DFT results

We ran LDA + Landauer transport on Co at the (10-13)[1-210] symmetric tilt grain boundary in hcp Ru (substituting for Ru, 2.25 solute atoms per nm²) (remark: the same calculation in r2SCAN missed its lab check on pure metals' clean boundaries; the functionals differ widely on the added resistance; what a magnetic solute adds depends strongly on the functional; the functionals differ on the solute's moment; may not be converged; its magnetic state is unsure) and found that its added area-specific resistance vs. the undoped boundary is 0.012 fΩ m², its AR is 0.331 fΩ m², its mean electron reflection probability is 36.7 % and its G/A (Landauer) is 1.110 ×10¹⁵ S/m².
We ran PBEsol + Landauer transport on Cl at the Σ5 (210)[001] symmetric tilt grain boundary in fcc Rh (substituting for Rh, 3.1 solute atoms per nm²) (remark: the same calculation in r2SCAN missed its lab check on pure metals' clean boundaries) and found that its added area-specific resistance vs. the undoped boundary is 0.181 fΩ m², its AR is 0.499 fΩ m², its mean electron reflection probability is 53.9 % and its G/A (Landauer) is 1.080 ×10¹⁵ S/m².
When tungsten at the Σ11 [1-10](113) symmetrical tilt grain boundary in body-centered cubic molybdenum (substituting for Mo, 1.01 solute atoms per nm²) is calculated with LAK + Landauer transport (remark: the same calculation in r2SCAN missed its lab check on pure metals' clean boundaries; the solute hardly binds there; the solute's site lies off the boundary plane; may not be converged), the added area-specific resistance vs. the undoped boundary is 0.009 fΩ m², the AR is 0.919 fΩ m², the mean electron reflection probability is 51.9 % and the G/A (Landauer) is 0.5650 ×10¹⁵ S/m².
When O at the Σ5 (210)[001] symmetric tilt grain boundary in fcc Ir (interstitial, 6.05 solute atoms per nm²) is calculated with PBEsol + spin-orbit coupling + Landauer transport (remark: the same calculation in r2SCAN missed its lab check on pure metals' clean boundaries; the solute changed the boundary's structure), the added area-specific resistance vs. the undoped boundary is 0.202 fΩ m², the AR is 0.701 fΩ m², the mean electron reflection probability is 57.8 % and the G/A (Landauer) is 0.8251 ×10¹⁵ S/m².
When NiAl (CsCl structure) Σ3 (112)[1-10] STGB containing interstitial O (4.98 solute atoms per nm²) is calculated with LAK + Landauer transport (remark: the same calculation in r2SCAN missed its lab check on pure metals' clean boundaries), the added area-specific resistance vs. the undoped boundary is 0.625 fΩ m², the AR is 0.930 fΩ m², the mean electron reflection probability is 49.3 % and the G/A (Landauer) is 0.5296 ×10¹⁵ S/m².
When W substituting for Ti at the (113) twin boundary in C54 TiSi2 (1.4 solute atoms per nm², with a the shortest axis and c the longest) is calculated with PBEsol + Landauer transport (remark: the same calculation in r2SCAN missed its lab check on pure metals' clean boundaries; the solute hardly binds there; the solute's site lies off the boundary plane; may not be converged), the added area-specific resistance vs. the undoped boundary is 0.26 fΩ m², the AR is 1.92 fΩ m², the mean electron reflection probability is 53.5 % and the G/A (Landauer) is 0.2791 ×10¹⁵ S/m².
When P substituting for Al at the (211) twin boundary in θ-CuAl2 (2.71 solute atoms per nm²) is calculated with LAK + Landauer transport (remark: the same calculation in r2SCAN missed its lab check on pure metals' clean boundaries; may include another fault beside the boundary; may not be converged), the added area-specific resistance vs. the undoped boundary is 0.25 fΩ m², the AR is 1.20 fΩ m², the mean electron reflection probability is 52.7 % and the G/A (Landauer) is 0.4403 ×10¹⁵ S/m².
We ran PBEsol + Landauer transport on Cl-for-Ru substitution at the Σ7 [-111] (321) symmetrical tilt GB of RuAl (CsCl prototype) (3.0 solute atoms per nm²) (remark: the same calculation in r2SCAN missed its lab check on pure metals' clean boundaries; the solute changed the boundary's structure; may not be converged) and found that its added area-specific resistance vs. the undoped boundary is 0.88 fΩ m², its AR is 1.95 fΩ m², its mean electron reflection probability is 72.7 % and its G/A (Landauer) is 0.3730 ×10¹⁵ S/m².
When substitutional Ir on the Al site at the 52.2° Σ75 (3 -4 0)/(2 -11 10) asymmetric grain boundary in CsCl-type IrAl (lowest arrangement found, 5.95 antisite atoms per nm²) is calculated with LAK + Landauer transport (remark: the same calculation in r2SCAN missed its lab check on pure metals' clean boundaries; includes any change in the boundary's own structure; may not be converged), the added area-specific resistance vs. the undoped boundary is -0.1 fΩ m².
We ran LAK + Landauer transport on Si at the Σ3 (112)[1-10] symmetric tilt grain boundary in fcc Cu (substituting for Cu, 3.19 solute atoms per nm²) (remark: the same calculation in r2SCAN missed its lab check on pure metals' clean boundaries; may not be converged) and found that its added area-specific resistance vs. the undoped boundary is 0.152 fΩ m², its AR is 0.261 fΩ m², its mean electron reflection probability is 22.7 % and its G/A (Landauer) is 0.8691 ×10¹⁵ S/m².
When interstitial N solute at the Σ5 symmetric tilt grain boundary with boundary plane (310) and tilt axis [001] in L1_2-structured Al3Sc (1.89 solute atoms per nm²) is calculated with PBEsol + Landauer transport (remark: the same calculation in r2SCAN missed its lab check on pure metals' clean boundaries; may not be converged), the added area-specific resistance vs. the undoped boundary is 0.47 fΩ m², the AR is 2.23 fΩ m², the mean electron reflection probability is 56.4 % and the G/A (Landauer) is 0.2531 ×10¹⁵ S/m².
We ran r2SCAN + Landauer transport on Si substituting for Co at the asymmetric 61.9° grain boundary (1 -5 5)/(-7 -1 1) (Σ17) in fluorite CoSi2 (lowest arrangement found, 3.96 antisite atoms per nm²) (remark: this method missed its lab check on pure metals' clean boundaries; includes any change in the boundary's own structure; may not be converged) and found that its added area-specific resistance vs. the undoped boundary is -0.72 fΩ m².
When substitutional B (Si site) at the (110) twin boundary of NiSi in the MnP structure (1.47 solute atoms per nm²) is calculated with LAK + Landauer transport (remark: the same calculation in r2SCAN missed its lab check on pure metals' clean boundaries; may not be converged), the added area-specific resistance vs. the undoped boundary is 0.020 fΩ m², the AR is 1.20 fΩ m², the mean electron reflection probability is 41.9 % and the G/A (Landauer) is 0.3483 ×10¹⁵ S/m².
We ran LAK + Landauer transport on O interstitial at the asymmetric Σ27 (1 -4 1)/(-11 -4 5) grain boundary in bcc W (θ = 35.4°) (site ranked 2 of 88 from the most stable by a learned potential, 0.78 solute atoms per nm²) (remark: the same calculation in r2SCAN missed its lab check on pure metals' clean boundaries; the solute changed the boundary's structure) and found that its added area-specific resistance vs. the undoped boundary is 0.212 fΩ m², its AR is 1.87 fΩ m², its electron reflection coefficient R (mean), (1 -4 1) side incidence is 59.1 %, its electron reflection coefficient R (mean), (-11 -4 5) side incidence is 57.5 % and its G/A (Landauer) is 0.3122 ×10¹⁵ S/m².